- TbMg(110) on lithium(110): r²SCAN+rVV10 work of separation (WoS) 1.37 J m-2, closest atomic contact across the interface 2.81 Å, work function of the film minus that of the substrate 0.43 eV
- indium monoselenide (0001) [P63/mmc] on calcium iodide (0001): r²SCAN+rVV10 work of separation (WoS) 0.17 J m-2, closest atomic contact across the interface 3.83 Å, potential step due to the interface dipole 0.15 eV
- polar orthorhombic hafnia-type hafnium oxide (100)–gold(111) interface: r²SCAN+rVV10 (remark: this method failed a lab check: a work of adhesion's change between two substrates) interfacial cleavage energy 0.64 J m-2, adhesion energy W_ad (capped at twice the metal's surface energy) 0.64 J m-2, equilibrium contact angle 118 degrees
- Y6WO12(10-11) on zinc pyrovanadate (021): r²SCAN+rVV10 work of separation (WoS) 1.40 J m-2, closest atomic contact across the interface 1.87 Å, potential step due to the interface dipole -1.21 eV
- nickel disilicide (111) on aluminum fluoride (10-11): r²SCAN+rVV10 (remark: this method failed a lab check: work of separation) work of separation (WoS) 0.38 J m-2
- AlInN2(010) [wurtzite (10-10)] on cubic gallium nitride (111)A: r²SCAN+rVV10 work of separation (WoS) 2.86 J m-2, closest atomic contact across the interface 1.94 Å, potential step due to the interface dipole 0.65 eV
- platinum(111) on titanium silicon carbide (0001): r²SCAN+rVV10 work of separation (WoS) 6.10 J m-2, closest atomic contact across the interface 2.47 Å, work function of the film minus that of the substrate 0.98 eV
- silver indium selenide (110) on InGaAs2(100) [zincblende (110)]: r²SCAN+rVV10 interfacial separation energy per unit area 1.15 J m-2, minimum atom–atom separation across the interface 2.45 Å, interface dipole barrier 0.14 eV